Computed values

Q: What does GFN1-xTB (tight binding) give for W2TiMoS8 in Pmm2 (remark: doubtful: it relaxed to a cell whose proportions differ from the given one's by over 8%)?
A: The density of states within about 0.4 eV of the Fermi level is 0.359 states/eV per atom.

Task: estimate the DFT-HSE06 result for a substitutional tantalum impurity at the hafnium site (Ta_{Hf}) in HfRu3C in Pm-3m (1/8 substitution).
Answer: density of states within about 0.4 eV of the Fermi level 0.213 states/eV per atom

Task: estimate the r2SCAN+SOC result for a substitutional gold impurity at the copper site (Au_{Cu}) (site 3 of 4) in MgY3Cu8 in Cm (1/24 substitution).
Answer: density of states within about 0.4 eV of the Fermi level 0.553 states/eV per atom

Q: What does vdW-DF-cx give for La2PdCu3Al4 in C222?
A: The density of states within about 0.4 eV of the Fermi level is 0.665 states/eV per atom.

Task: estimate the DFT (LDA) result for a neutral calcium vacancy defect (Vac_{Ca}) in CaAuAl in P31m (cell size N_atoms = 27).
Answer: density of states within about 0.4 eV of the Fermi level 0.524 states/eV per atom

Task: estimate the mBEEF result for neutral interstitial magnesium (Mg_{i}) in Mg2YSnN in P4/mmm (cell size N_atoms = 30).
Answer: density of states within about 0.4 eV of the Fermi level 0.220 states/eV per atom

Task: estimate the DFT-r2SCAN result for V3PtN in Pm-3m.
Answer: density of states within about 0.4 eV of the Fermi level 0.908 states/eV per atom

Task: estimate the DFT (LDA) result for NiAgAl3 in I4mm.
Answer: density of states within about 0.4 eV of the Fermi level 0.423 states/eV per atom

Task: estimate the HISS result for NbCo2Al3 in P4/mmm.
Answer: density of states within about 0.4 eV of the Fermi level 0.281 states/eV per atom

Q: What does DFT-PBEsol give for Hf3Co2Cu3 in P31m?
A: The density of states within about 0.4 eV of the Fermi level is 0.768 states/eV per atom.

Q: What does DFT-PBEsol give for a substitutional tantalum impurity at the titanium site (Ta_{Ti}) in Ti2Al5 in I4/mmm (1/10 substitution)?
A: The density of states within about 0.4 eV of the Fermi level is 0.675 states/eV per atom.

Task: estimate the DFT-PBEsol result for Zr3Ga5 in Cmcm.
Answer: density of states within about 0.4 eV of the Fermi level 0.374 states/eV per atom

Task: estimate the DFT-PBEsol result for Mg6Y2Zr in P6/mmm.
Answer: density of states within about 0.4 eV of the Fermi level 0.854 states/eV per atom

Task: estimate the r2SCAN+D3(BJ)-ATM result for neutral interstitial titanium (Ti_{i}) in ZrTi2VS8 in P-1 (cell size N_atoms = 36).
Answer: density of states within about 0.4 eV of the Fermi level 0.263 states/eV per atom, spin polarisation near the Fermi level 67.59 %, net spin moment of the cell 6.99 μB and largest spin moment on one atom 1.832 μB

Task: estimate the r2SCAN+D3(BJ) result for Ga8TaTe7 in C2/m (near configuration).
Answer: density of states within about 0.4 eV of the Fermi level 0.220 states/eV per atom and interaction energy of the pair (negative for attraction) -3.738 eV

Task: estimate the DFT-r2SCAN result for Si substituting for As (next to 1 As, 2 Co and 1 Fe) in FeCoAs4 in P2/m (1 in 16) (remark: doubtful: the average over energy may be far from the value at the Fermi level itself, and can even change the other way).
Answer: density of states within about 0.4 eV of the Fermi level 0.196 states/eV per atom

Task: estimate the r2SCAN+SOC result for Sr2Pd in I4/mmm.
Answer: density of states within about 0.4 eV of the Fermi level 0.588 states/eV per atom

Task: estimate the vdW-DF2 result for CaZnAl in C2/m.
Answer: density of states within about 0.4 eV of the Fermi level 0.498 states/eV per atom

Q: What does DFT-HSE06 give for neutral zinc on the iron site (Zn_{Fe}) in ScFeZn4 in F-43m (cell size N_atoms = 24)?
A: The density of states within about 0.4 eV of the Fermi level is 0.351 states/eV per atom, the spin polarisation near the Fermi level is 4.00 %, the net spin moment of the cell is 4.16 μB and the largest spin moment on one atom is 2.845 μB.

Task: estimate the vdW-DF3-opt2 result for Mg3PdAl3Ge2 in P-62m.
Answer: density of states within about 0.4 eV of the Fermi level 0.239 states/eV per atom

Q: What does optB88-vdW give for a substitutional cadmium impurity at the magnesium site (Cd_{Mg}) in CaMgSn in Pnma (25% Cd-doped)?
A: The density of states within about 0.4 eV of the Fermi level is 0.200 states/eV per atom.

Q: What does MS0 give for ZrTiCSe in P63mc?
A: The density of states within about 0.4 eV of the Fermi level is 0.272 states/eV per atom.

Task: estimate the DFT-PBEsol result for a substitutional phosphorus impurity at the oxygen site (P_{O}) in Ra2LuMoO6 in I4/mmm (1/18 substitution).
Answer: density of states within about 0.4 eV of the Fermi level 0.307 states/eV per atom

Task: estimate the DFT-r2SCAN result for a substitutional gadolinium impurity at the vanadium site (Gd_{V}) in AlB2-type VB2 (1/8 substitution) (remark: doubtful).
Answer: density of states within about 0.4 eV of the Fermi level 0.370 states/eV per atom, spin polarisation near the Fermi level -12.11 %, net spin moment of the cell 5.076 μB and largest spin moment on one atom 6.894 μB

Task: estimate the DFT-r2SCAN result for Rh12TiAl3 in Fmm2.
Answer: density of states within about 0.4 eV of the Fermi level 0.905 states/eV per atom and energy of mixing from Rh3Al and Rh3Ti in the Pmmn structure 4.119 meV/atom

Q: What does HSE03+SOC give for neutral interstitial tantalum (Ta_{i}) in TaZrS4 in P2/m (cell size N_atoms = 24)?
A: The density of states within about 0.4 eV of the Fermi level is 0.405 states/eV per atom.

Task: estimate the DFT-PBEsol result for Ti6ZnAl in Pm-3.
Answer: density of states within about 0.4 eV of the Fermi level 1.199 states/eV per atom

Task: estimate the DFT-PBEsol result for Zr substituting for Ti in Ti2PdZn in I4/mmm (1 in 18).
Answer: density of states within about 0.4 eV of the Fermi level 1.091 states/eV per atom

Task: estimate the DFT-r2SCAN result for Zr4Ta2SiC4 in C2/m.
Answer: density of states within about 0.4 eV of the Fermi level 0.315 states/eV per atom, shear modulus (Hill average) 121.6 GPa, Young's modulus (Hill average) 298.4 GPa, energy of mixing from Zr4Ta2C5 and Zr4Ta2Si5 in the C2/m structure 168.9 meV/atom, Poisson's ratio (Hill average) 0.227 and longitudinal speed of sound in a polycrystal 6.447 km/s

Task: estimate the GAM result for SnNbVS6 in P3m1.
Answer: density of states within about 0.4 eV of the Fermi level 0.447 states/eV per atom, spin polarisation near the Fermi level 52.30 % and largest spin moment on one atom 1.444 μB

Task: estimate the DFT-r2SCAN result for IrPd5 in Amm2.
Answer: density of states within about 0.4 eV of the Fermi level 1.693 states/eV per atom

Task: estimate the DFT (LDA) result for Co4Al in C2/m.
Answer: density of states within about 0.4 eV of the Fermi level 1.165 states/eV per atom, spin polarisation near the Fermi level -41.39 % and largest spin moment on one atom 1.581 μB